First-principles data

Q: What does HSE06 give for AgTeF$_6$ [Fm-3m] (remark: without LO-TO splitting)?
A: The highest optical phonon frequency at Γ is 495 cm-1.

Task: estimate the r2SCAN result for In$_4$ZnN$_4$S [R3m] (remark: without LO-TO splitting).
Answer: highest optical phonon frequency at Γ 598 cm-1